Au3SnBi2 [Cmcm] by r2SCAN+rVV10 => theoretical electronic band gap Eg with SOC included 0.00 eV